hexagonal SmPdTl (P-62m) by DFT-r2SCAN => mean interband ε2 from 800 to 2500 nm 29
tetragonal CoAl₅ (I4/mcm) by DFT-r2SCAN => mean interband ε2 from 800 to 2500 nm 34
orthorhombic Sc₃Co₂Ge₃ (Cmcm) by DFT-r2SCAN => mean interband ε2 from 800 to 2500 nm 29
ZrVP (Pnma) by DFT-r2SCAN => mean interband ε2 from 800 to 2500 nm 41
orthorhombic Ba₂Pd₅Sb₄ (Fmmm) by r2SCAN+rVV10 => mean interband ε2 from 800 to 2500 nm 30
hexagonal ThRu₃B₂ (P6/mmm) by DFT-r2SCAN => mean interband ε2 from 800 to 2500 nm 33
hexagonal Ta₃Se₄ (P6₃/m) by DFT-r2SCAN => mean interband ε2 from 800 to 2500 nm 5.4
rhombohedral Ti₃TaTe₈ (R-3m) by r2SCAN+rVV10 => mean interband ε2 from 800 to 2500 nm 16
tetragonal La₂Ru₄Ge₃P (P4mm) by DFT-r2SCAN => mean interband ε2 from 800 to 2500 nm 20
tetragonal Ba₂HfNbN₄ (P4mm) by DFT-r2SCAN => mean interband ε2 from 800 to 2500 nm 3.2
orthorhombic ZrNbW (Imma) by DFT-r2SCAN => mean interband ε2 from 800 to 2500 nm 46
orthorhombic TiNiAs (Pnma) by DFT-r2SCAN => mean interband ε2 from 800 to 2500 nm 28
tetragonal SrRu₄B₄ (P4₂/n) by DFT-r2SCAN => mean interband ε2 from 800 to 2500 nm 27
orthorhombic NbIrPd (Cmcm) by DFT-r2SCAN => mean interband ε2 from 800 to 2500 nm 34
hexagonal LaRh₆GeSb₃ (P-6m2) by DFT-r2SCAN => mean interband ε2 from 800 to 2500 nm 23
tetragonal CaMgRhGe₂ (I-4m2) by DFT-r2SCAN => mean interband ε2 from 800 to 2500 nm 28
tetragonal Ti₃CoNi₂ (P4/mmm) by DFT-r2SCAN => mean interband ε2 from 800 to 2500 nm 30
Mg3IrGa3Ge2 (P-62m) by DFT-r2SCAN => mean interband ε2 from 800 to 2500 nm 15
tetragonal HfFePt₂ (P4/mmm) by DFT-r2SCAN => mean interband ε2 from 800 to 2500 nm 20
orthorhombic La₂NiB₁₀ (Pbam) by DFT-r2SCAN => mean interband ε2 from 800 to 2500 nm 20
orthorhombic Ni₃Zn (Cmmm) by DFT-r2SCAN => mean interband ε2 from 800 to 2500 nm 41
orthorhombic Sc₂TaRu₃ (Cmmm) by DFT-r2SCAN => mean interband ε2 from 800 to 2500 nm 15
monoclinic Y₅NbN₆ (C2/m) by DFT-r2SCAN => mean interband ε2 from 800 to 2500 nm 5.4
orthorhombic AgSnGe₂Se₄ (Fmm2) by DFT-r2SCAN => mean interband ε2 from 800 to 2500 nm 16
hexagonal NbVCP (P-6m2) by DFT-r2SCAN => mean interband ε2 from 800 to 2500 nm 38
Ti2V2Mo3 (R-3m) by DFT-r2SCAN => mean interband ε2 from 800 to 2500 nm 52
Ti6FeRh (I4/mmm) by DFT-r2SCAN => mean interband ε2 from 800 to 2500 nm 41
monoclinic Cu₂AgAu (Cm) by DFT-r2SCAN => mean interband ε2 from 800 to 2500 nm 18
tetragonal YRh₂PdB (P4/mmm) by DFT-r2SCAN => mean interband ε2 from 800 to 2500 nm 20
NbCrPt2 (P4/mmm) by DFT-r2SCAN => mean interband ε2 from 800 to 2500 nm 33
LaYCuAg (F-43m) by DFT-r2SCAN => mean interband ε2 from 800 to 2500 nm 29
hexagonal BaCaGa₂Si₂ (P6₃/mmc) by DFT-r2SCAN => mean interband ε2 from 800 to 2500 nm 13